With DFT-r2SCAN, we obtain for Fe2Ga [P6222] a lowest optical vibration at Γ of 42 cm⁻¹ and a highest vibration at Γ, without the longitudinal shift of 262 cm⁻¹. Calculations on KMn2FeO6 [C2/m, No. 12] (temperature: 300) with Boltzmann equation in the hybrid HSE06 (remark: without scattering by spins) yield a mean lattice thermal conductivity at 300 K by the Boltzmann equation in HSE06 of 9.86 W/(m K), a lattice thermal conductivity in its worst direction at 300 K by the Boltzmann equation in HSE06 of 1.66 W/(m K) and a ratio of the best direction's lattice thermal conductivity to the worst's at 300 K by the Boltzmann equation in HSE06 of 8.45. Calculations on Co2AlRh3S8 [R3m, No. 160] with r2SCAN+rVV10 yield a calculated band gap of 0.00 eV. With strained cells' levels (r2SCAN, without spin-orbit coupling), we obtain for In4TeSe2 [Pnnm, No. 58] (temperature: 600, bands: hse06, carriers: electrons, doping: 19) an electrons' deformation potential of 2.4 eV.